Computed values

With PBE0-D3(BJ)//ωB97X-D3(BJ), we obtain for the AlH⁺ + NH2⁻ channel in the electron-impact ion-pair dissociation of gas-phase AlH(NH2) (remark: not checked against measurements) a thermodynamic energy threshold E_thr at 0 K of 10.71 eV.

With ωB97M-V//ωB97X-D3(BJ), we obtain for dissociative electron attachment to gas-phase SbO(OH)2 yielding O⁻ and Sb(OH)2 (remark: not checked against measurements) a thermodynamic energy threshold E_thr at 0 K of 1.77 eV.

With r2SCAN-D4//ωB97X-D3(BJ), we obtain for the electron-impact fragmentation of GeO(OH)2 gas into the cation Ge(OH)2⁺ and the atomic anion O⁻ (remark: not checked against measurements) a thermodynamic energy threshold E_thr at 0 K of 11.62 eV.

With B2GP-PLYP-D3(BJ)//ωB97X-D3(BJ), we obtain for the gas-phase dissociative electron attachment e⁻ + ZnMe(Me-amd) → ZnMe⁻ + Me-amd (Me-amd: N,N'-dimethylacetamidinato) (remark: not checked against measurements) a thermodynamic energy threshold E_thr at 0 K of 3.01 eV.